- La7Br12Cl [R-3, no. 148]: r2SCAN + SOC spin splitting ΔEVB 0.00 meV, valence-band spin-splitting coefficient α 0.00 eV Å, CB spin splitting 0.00 meV, spin-splitting coefficient αCB 0.00 eV Å
- CaB3O4(OH)3·H2O [P21]: r2SCAN + SOC spin splitting ΔEVB 1 meV, CB spin splitting 0.00 meV
- CaAl2TiO6 [C2/c, no. 15]: r2SCAN + SOC spin splitting ΔEVB 0.00 meV, valence-band spin-splitting coefficient α 0.00 eV Å, CB spin splitting 0.00 meV, spin-splitting coefficient αCB 0.00 eV Å
- NaTiIO6 [P-31c]: r2SCAN + SOC spin splitting ΔEVB 0.00 meV, valence-band spin-splitting coefficient α 0.00 eV Å, CB spin splitting 0.00 meV, spin-splitting coefficient αCB 0.00 eV Å
- Na2S2O8 [P-1, no. 2]: r2SCAN + SOC spin splitting ΔEVB 0.00 meV, valence-band spin-splitting coefficient α 0.00 eV Å, CB spin splitting 0.00 meV, spin-splitting coefficient αCB 0.00 eV Å
- AgAuF4 [Immm, no. 71]: r2SCAN + SOC spin splitting ΔEVB 0.00 meV, valence-band spin-splitting coefficient α 0.00 eV Å, CB spin splitting 0.00 meV, spin-splitting coefficient αCB 0.00 eV Å
- SrAgBiS3 [P21/m, no. 11]: r2SCAN + SOC spin splitting ΔEVB 0.00 meV, valence-band spin-splitting coefficient α 0.00 eV Å, CB spin splitting 0.00 meV, spin-splitting coefficient αCB 0.00 eV Å
- C18H14F4I2N2S2 [P-1, no. 2]: r2SCAN + SOC spin splitting ΔEVB 0.00 meV, valence-band spin-splitting coefficient α 0.00 eV Å, CB spin splitting 0.00 meV, spin-splitting coefficient αCB 0.00 eV Å
- Tl2BeBr4 [P21/m, no. 11]: r2SCAN + SOC spin splitting ΔEVB 0.00 meV, valence-band spin-splitting coefficient α 0.00 eV Å, CB spin splitting 0.00 meV, spin-splitting coefficient αCB 0.00 eV Å
- CrN2 [P-6m2, no. 187]: r2SCAN + SOC spin splitting ΔEVB 56 meV, CB spin splitting 2 meV
- LaAgO2 [P63/mmc]: r2SCAN + SOC spin splitting ΔEVB 0.00 meV, valence-band spin-splitting coefficient α 0.00 eV Å, CB spin splitting 0.00 meV, spin-splitting coefficient αCB 0.00 eV Å
- Cs2LiAlH6 [P-3m1, no. 164]: r2SCAN + SOC spin splitting ΔEVB 0.00 meV, valence-band spin-splitting coefficient α 0.00 eV Å, CB spin splitting 0.00 meV, spin-splitting coefficient αCB 0.00 eV Å
- K2CaPuO6 [Fm-3m, no. 225]: r2SCAN + SOC spin splitting ΔEVB 0.00 meV, valence-band spin-splitting coefficient α 0.00 eV Å, CB spin splitting 0.00 meV, spin-splitting coefficient αCB 0.00 eV Å
- SrPtBr4 [I-4m2]: r2SCAN + SOC spin splitting ΔEVB 17 meV, valence-band spin-splitting coefficient α 0.09 eV Å, CB spin splitting 21 meV
- KAs4O6At [P6/mmm, no. 191]: r2SCAN + SOC spin splitting ΔEVB 0.00 meV, valence-band spin-splitting coefficient α 0.00 eV Å, CB spin splitting 0.00 meV, spin-splitting coefficient αCB 0.00 eV Å
- NaCoS2 [P-3m1, no. 164]: r2SCAN + SOC spin splitting ΔEVB 0.00 meV, valence-band spin-splitting coefficient α 0.00 eV Å, CB spin splitting 0.00 meV, spin-splitting coefficient αCB 0.00 eV Å